| Formula | Space group | Case | Theory | Remark | E_surf [J/m^2] |
|---|---|---|---|---|---|
| TaPt4 | I4/m | (110) surface | r2SCAN | - | 2.17 |
| C2ONSF | Pca21 | (401) surface | r2SCAN+rVV10 | - | 0.14 |
| Ba2BN2Br | R-3m | (10-17) surface | r2SCAN+rVV10 | - | 0.52 |
| aeschynite-type CaTa2O6 | - | (010) surface plane | r2SCAN | - | 1.10 |
| ScSbS3 | No. 11 | (001) surface plane | r2SCAN+D4 | - | 0.12 |
| NbGaSi | No. 63 | (101) surface plane | r2SCAN | - | 1.81 |
| Fe3Ni4Ga | No. 139 | (100) surface plane | r2SCAN | - | 2.32 |
| K2MoO4 | C2/m | (11-1) surface | r2SCAN | - | 0.28 |
| Ag16Ga8B8OS31 | P1 | (1-10) surface | r2SCAN | - | 0.35 |
| Sn5Te6 | No. 12 | (10-1) surface plane | r2SCAN | - | 0.17 |
| Zn2Ge2SbAs3 | C2 | (111) surface | r2SCAN+rVV10 | may be polar | 0.85 |
| La2MgAl3 | No. 166 | (02-21) surface plane | r2SCAN+rVV10 | - | 1.25 |